Calculated properties

We ran DFT-HSE06 on a vacancy on the O sublattice (VO) in corundum (aluminum oxide) (charge +1, spin 1/2, about C2 symmetry, nucleus: Al with 5 O at 1.79 to 1.96 Å, 2.94 Å from the atom with the most spin, mean of 2 alike) and found that its e²qQ/h of ²⁷Al is 5.18 MHz, its EFG asymmetry parameter η is 0.29, its site spin magnetisation (Voronoi-cell integration) is 0.110 electrons, its s-orbital spin population in the atom's PAW sphere is 0.003 electrons, its local p-channel spin population (PAW-sphere projection) is 0.010 electrons and its d-orbital spin population in the atom's PAW sphere is 0.007 electrons.

We ran PBEsol on HSE06 geometries on a P-on-Al substitution (PAl) in wurtzite aluminum nitride [P6_3mc, no. 186] (charge -3, spin 1/2, about C1 symmetry, nucleus: Al with 4 N at 1.82 to 1.89 Å, 3.13 Å from the atom with the most spin) (remark: this charge is never the stable one) and found that its e²qQ/h of ²⁷Al is -3.53 MHz and its site spin magnetisation (Voronoi-cell integration) is 0.010 electrons.

When Al on Hf's site in HfO2 [Pca21] (charge +1, spin 1, about C1 symmetry, nucleus: Al with 6 O at 1.92 to 2.02 Å, part of the defect, 1.96 Å from the atom with the most spin) is calculated with PBEsol on HSE06 geometries (remark: a lower, rearranged state exists; the electron may be partly the host's own), the e²qQ/h of ²⁷Al is 5.78 MHz and the site spin magnetisation (Voronoi-cell integration) is -0.011 electrons.

We ran DD-PBE0 on HSE06 geometries on an Al–vacancy defect pair (AlSi–VC) in 4H-silicon carbide [P6_3mc, no. 186] (4H polytype, charge -2, spin 1/2, on the hexagonal site of Si and the quasi-cubic site of C, about Cs symmetry, nucleus: Al with 3 C at 2.05 to 2.11 Å and 1 Si at 2.64 Å, part of the defect, 2.74 Å from the atom with the most spin) and found that its e²qQ/h of ²⁷Al is 8.66 MHz and its site spin magnetisation (Voronoi-cell integration) is 0.096 electrons.

We ran r2SCAN on HSE06 geometries on an Al–vacancy defect pair (AlSi–VN) in beta-silicon nitride (charge -1, spin 1/2, on the N site with 3 Si at a mean 1.73 Å, about Cs symmetry, nucleus: Al with 3 N at 1.87 to 1.89 Å, part of the defect, 2.72 Å from the atom with the most spin) and found that its e²qQ/h of ²⁷Al is 2.85 MHz and its site spin magnetisation (Voronoi-cell integration) is 0.086 electrons.